compound, system, functional, remark, ε(+2/+1) − E_VBM (monolayer WSe2) [eV], ε(+2/0) − E_VBM (monolayer WSe2) [eV]
an O vacancy near the interface of amorphous HfO2 on monolayer WSe2, "6.3 Å into the amorphous HfO2 from interface 2, at a site bonded to 3 Hf", TASK, one site in one model; one charge is only metastable; the defect moves or rebonds away from this site; not converged with the cell's size; a lower structure may be missing; the same calculation in HSE06 missed its lab check, 3.83, 2.64